Simulation summary

* rutile SnO2 (space group P42/mnm), Cr replacing Sn, charge +2, spin 1, about C2v symmetry, nucleus: Sn with 6 O at 2.02 to 2.24 Å, 3.58 Å from the atom with the most spin, mean of 2 alike: HSE06 (remark: the isotropic part lacks core polarization) isotropic ¹¹⁹Sn hyperfine coupling a -27.1 MHz, axial ¹¹⁹Sn hyperfine coupling b (A∥ = a + 2b) -0.85 MHz